DFT results

ordered Al0.75In0.25N (Cm) was studied in r²SCAN, where its shortest distance from In to its first shell of neighbours equals 2.081 Å and its longest distance from In to its first shell of neighbours equals 2.122 Å.

In2Ga3Al3N8 (Pm) was studied in GGA-PBE, where its shortest distance from In to its first shell of neighbours equals 2.085 Å and its longest distance from In to its first shell of neighbours equals 2.207 Å.

Within GGA-PBEsol, InGa3O6 (Cm) is found to have a shortest distance from In to its first shell of neighbours of 2.114 Å and a longest distance from In to its first shell of neighbours of 2.213 Å.

NaInI2O6 (Pc) was studied in GGA-PBEsol, where its shortest distance from In to its first shell of neighbours equals 1.938 Å and its longest distance from In to its first shell of neighbours equals 2.187 Å.

Within GGA-PBEsol, InGa2N3 (Cm) is found to have a shortest distance from In to its first shell of neighbours of 2.117 Å and a longest distance from In to its first shell of neighbours of 2.159 Å.

Within PBE+D3(BJ), monoclinic InSe is found to have a shortest distance from In to its first shell of neighbours of 2.689 Å and a longest distance from In to its first shell of neighbours of 2.805 Å.

Within GGA-PBE, In4NPAs2 (Pm) is found to have a shortest distance from In to its first shell of neighbours of 2.209 Å and a longest distance from In to its first shell of neighbours of 2.647 Å.

Within GGA-PBE, In2AlGaAs4 (Pm) is found to have a shortest distance from In to its first shell of neighbours of 2.636 Å and a longest distance from In to its first shell of neighbours of 2.673 Å.

Within GGA-PBEsol, Al5In3P2As2Sb4 (Cm) is found to have a shortest distance from In to its first shell of neighbours of 2.549 Å and a longest distance from In to its first shell of neighbours of 2.770 Å.